Calculated properties

crystal & space group & system & functional & remark & result \\
\hline
In10Rb3Sb7 & Cc & temperature: 300 & Boltzmann equation in r2SCAN+rVV10 & - & mean fractional phonon linewidth ⟨Γ/ω⟩ at T = 300 K from vdW-corrected r²SCAN 7.9 %; relative coherence contribution to the lattice thermal conductivity at 300 K (dispersion-corrected r2SCAN) 45 % \\
2H-Te2V & P6_3/mmc & temperature: 300 & Boltzmann equation in r2SCAN+D4 & - & mean fractional phonon linewidth ⟨Γ/ω⟩ at T = 300 K from vdW-corrected r²SCAN 1.0 %; ratio of coherence conductivity κc to total lattice thermal conductivity κL at 300 K (BTE with the r2SCAN functional) 0.00 % \\
As2BaBe8P4 & Immm & temperature: 300 & Boltzmann equation in r2SCAN+rVV10 & - & mean fractional phonon linewidth ⟨Γ/ω⟩ at T = 300 K from vdW-corrected r²SCAN 1.4 %; ratio of coherence conductivity κc to total lattice thermal conductivity κL at 300 K (BTE with the r2SCAN functional) 3.09 % \\
P3SiW & P-3m1 & temperature: 300 & Boltzmann equation in r2SCAN+rVV10 & - & mean fractional phonon linewidth ⟨Γ/ω⟩ at T = 300 K from vdW-corrected r²SCAN 0.2 %; ratio of coherence conductivity κc to total lattice thermal conductivity κL at 300 K (BTE with the r2SCAN functional) 0.00 % \\
Mo3S8W & R3m & temperature: 300 & Boltzmann equation in r2SCAN+rVV10 & relaxed again to a volume 9% larger than its try's & mean fractional phonon linewidth ⟨Γ/ω⟩ at T = 300 K from vdW-corrected r²SCAN 0.2 %; ratio of coherence conductivity κc to total lattice thermal conductivity κL at 300 K (BTE with the r2SCAN functional) 0.31 % \\
Cd2K2Te3 & P4_12_12 & temperature: 300 & Boltzmann equation in r2SCAN+rVV10 & - & mean fractional phonon linewidth ⟨Γ/ω⟩ at T = 300 K from vdW-corrected r²SCAN 10.4 % \\
AlVO2(OH)2 & C2/m & temperature: 300 & Boltzmann equation in r2SCAN+rVV10 & - & mean fractional phonon linewidth ⟨Γ/ω⟩ at T = 300 K from vdW-corrected r²SCAN 0.7 %; ratio of coherence conductivity κc to total lattice thermal conductivity κL at 300 K (BTE with the r2SCAN functional) 0.40 % \\
CsInTe2 & C2/c & temperature: 300 & Boltzmann equation in r2SCAN+rVV10 & - & mean fractional phonon linewidth ⟨Γ/ω⟩ at T = 300 K from vdW-corrected r²SCAN 18.6 % \\
N4Si2V & P6_3/mmc & temperature: 300 & Boltzmann equation in r2SCAN+rVV10 & - & mean fractional phonon linewidth ⟨Γ/ω⟩ at T = 300 K from vdW-corrected r²SCAN 0.3 %; ratio of coherence conductivity κc to total lattice thermal conductivity κL at 300 K (BTE with the r2SCAN functional) 0.06 % \\
Ca2HgSb2 & Cmc2_1 & temperature: 300 & Boltzmann equation in r2SCAN+rVV10 & - & mean fractional phonon linewidth ⟨Γ/ω⟩ at T = 300 K from vdW-corrected r²SCAN 14.0 % \\
HfTe5 & Cmcm & temperature: 300 & Boltzmann equation in r2SCAN+rVV10 & - & mean fractional phonon linewidth ⟨Γ/ω⟩ at T = 300 K from vdW-corrected r²SCAN 1.4 %; ratio of coherence conductivity κc to total lattice thermal conductivity κL at 300 K (BTE with the r2SCAN functional) 3.27 % \\
BaRb2SnTe4 & P2_12_12_1 & temperature: 300 & Boltzmann equation in r2SCAN+rVV10 & - & mean fractional phonon linewidth ⟨Γ/ω⟩ at T = 300 K from vdW-corrected r²SCAN 8.4 % \\